In the lab, CoCl2 (R-3m) shows a density of 3.356 g/cm³ (given as specific gravity). rev-vdW-DF2 gives cobalt dichloride (CoCl₂) [P3̄m1, trigonal] a ρ of 3.631 g/cc, an average distance from each atom to its closest neighbor of 2.413 Å, a lattice parameter along the a axis of 3.475 Å, a c-axis lattice parameter of 5.676 Å and a mean distance between the chlorine site and the 3 closest atoms of 2.413 Å.
MACE-MPA-0 (machine-learned potential) predicts that RuPtNiSi6 [Imm2] has a GH of 23.18 GPa and a polycrystalline Young's modulus (Hill) of 66.22 GPa.